At the r²SCAN level, cubic Ti6PtSb in Pm-3 shows a field gradient Vzz (Ti) of -4.01 ×10²¹ V/m², a field gradient's asymmetry (Ti) of 0.20, a quadrupole coupling size (Ti) of 23.9 MHz, a highest NQR line (Ti) of 5.11 MHz, a field gradient Vzz (Sb) of 0.20 ×10²¹ V/m² and a field gradient's asymmetry (Sb) of 0.65.
According to r²SCAN, cubic V2FeGa in F-43m has a permittivity at 633 nm (ε1) of 6.9 and a permittivity at 633 nm (ε2) of 28.